DFT results

Within rMS-RPBEl, 3R-CaGe₂ (112̄0) (9.9 Å slab) is found to have a computed band gap Eg of 0.00 eV.
AuAg₃In₈ in Pm3̄m was studied in HSE06, where its computed band gap Eg equals 0.00 eV.
Within WC, CoAg₂Cu₃ in P3̄m1 is found to have a computed band gap Eg of 0.00 eV.
Within vdW-DF, Ni₄CuSn (110) in C2/m (13.0 Å slab) is found to have a computed band gap Eg of 0.00 eV.
Within HSE06, LaPd₄Ge₂ (001) in P4₂/mnm (7.9 Å slab) is found to have a computed band gap Eg of 0.00 eV.
Within HSE06, a (100) film of V3Mo (about 9 Å thick ({100} on the underlying cubic axes), with Nb for the outermost V) is found to have a computed band gap Eg of 0.00 eV.
Nb₆MoRu (100) in I4/mmm (4.5 Å slab) was studied in HSE06, where its computed band gap Eg equals 0.00 eV.
Within PBEsol, CeGaO₃ (100) in Pnma (5.5 Å slab) is found to have a computed band gap Eg of 0.00 eV.
Y₃PdAl₅ (101̄0) in P6̄2m (12.1 Å slab) was studied in HSE06, where its computed band gap Eg equals 0.00 eV.
A (100)-cut slab of AgAlO₂ (thickness ≈ 11 Å, Au substituted for the outermost Ag) was studied in HSE06, where its computed band gap Eg equals 2.98 eV.
Within SOGGA, Fe₂HfF₈ (110) in I4̄2m (7.0 Å slab) (remark: doubtful: the gap is so narrow that the bands may be crossed or inverted) is found to have a computed band gap Eg of 0.13 eV.
Within HSE06, K5AuP2 in R-3m is found to have a computed band gap Eg of 1.85 eV.
Within r2SCAN, a (110)-cut slab of Sc₃RuAg₂ (around 9 Å in thickness, indices relative to the ordered structure's axes, outermost Ag exchanged for Cd) is found to have a computed band gap Eg of 0.00 eV.
Within HSE06, Ti2NbRu6Al3 in P-3m1 is found to have a computed band gap Eg of 0.00 eV.
Pb₄SnS₃Se₂ in Imm2 was studied in HISS+SOC, where its computed band gap Eg equals 0.23 eV.
Within HSEsol+SOC, a 2D slab of Hf₃Zr₂S₂Se₈ in Cm (2-layer) is found to have a computed band gap Eg of 1.05 eV.
Within HISS, CaMgF₄ in C2/c is found to have a computed band gap Eg of 10.48 eV.
Within PBEsol+D3(BJ), MgB₂S₄ (101) in I4/m (12.3 Å slab) is found to have a computed band gap Eg of 2.31 eV.
Within HSE06, GdCoSi₃ in I4mm is found to have a computed band gap Eg of 0.00 eV.
BaGaAl (100) in P4/nmm (4.4 Å slab) was studied in N12-SX, where its computed band gap Eg equals 0.39 eV.
RuNi2Cu3 in Pm was studied in r2SCAN, where its computed band gap Eg equals 0.00 eV.
A 2D slab of VSn₃S₃Se₅ in Pm (2-layer) was studied in rVV10, where its computed band gap Eg equals 0.00 eV.
Within HSE06, CaMnFeSi₂ in I4̄m2 is found to have a computed band gap Eg of 0.00 eV.
Within HSEsol, Ag₂In₅Sn in Cm is found to have a computed band gap Eg of 0.00 eV.
Within r2SCAN, CoPt3Ni3 in Imm2 is found to have a computed band gap Eg of 0.00 eV.
Within PBEsol, La₂TaN₃O (100) in Immm (4.0 Å slab) is found to have a computed band gap Eg of 1.22 eV.
Within HSE12s, YScO₂ (101̄0) in R3̄m (10.2 Å slab) is found to have a computed band gap Eg of 0.00 eV.
Within HSE06, BaCa₂Sn (001) in Cmcm (13.5 Å slab) is found to have a computed band gap Eg of 0.00 eV.
Within rSCAN, the (010) surface of Si2GeN4 in P21/m (7.4 Å film) is found to have a computed band gap Eg of 1.32 eV.
Within HSE06, Sr₂FeO₃ in Immm is found to have a computed band gap Eg of 1.73 eV.
Within HSEsol, the (100) surface of Ga2MnWO8 in Cmmm (9.5 Å film) is found to have a computed band gap Eg of 0.82 eV.
Within LDA, Sc₃Pd₂ (100) in P4/mbm (3.6 Å slab) is found to have a computed band gap Eg of 0.00 eV.